Calculated properties

Ge-doped cubic BN (F-43m) with 3.12% of the N sites substituted (2.7×10²¹ cm⁻³) (neutral dopants in a periodic supercell, lattice constants fixed at the undoped r2SCAN values, 3m site symmetry, without SOC) was studied in r2SCAN (remark: not checked against measurements; another form is close in energy, and other methods may prefer it), where its doping-induced shift of the lowest level of the split conduction band edge (minority spin) equals -0.060 eV, its spectral weight carried by the lowest level split from the bottom of the conduction band, for minority spin equals 31 %, its energy shift on doping of the second-lowest component of the split conduction band minimum in the minority-spin channel equals 0.097 eV and its minority-spin spectral weight of the second-lowest level of the split conduction band edge equals 65 %.

2H-MoS2 (P63/mmc) with Fe on 4.17% of the Mo sites (7.7×10²⁰ cm⁻³) (bulk layered crystal, periodic array of neutral dopants, at the undoped r2SCAN+rVV10 lattice, site symmetry mm2, no spin-orbit coupling) was studied in TASK on r2SCAN+rVV10 geometries (remark: not checked against measurements; another form is close in energy, and other methods may prefer it), where its doping-induced shift of the lowest level of the split conduction band edge (minority spin) equals -0.131 eV, its spectral weight carried by the lowest level split from the bottom of the conduction band, for minority spin equals 15 %, its energy shift on doping of the second-lowest component of the split conduction band minimum in the minority-spin channel equals -0.017 eV, its minority-spin spectral weight of the second-lowest level of the split conduction band edge equals 29 %, its minority-spin doping-induced shift of the third-lowest split conduction band edge level equals 0.041 eV and its w3 of the split conduction band minimum (minority spin) equals 30 %.